Computed values

According to SevenNet-l3i5 (machine-learned potential), hexagonal gadolinium oxide in P-3m1 has a formation energy of -3.4 eV/atom. As measured, Gd2O3 (Ia-3) has a formation enthalpy of -1839 kJ/mol, or -3.812 eV/atom.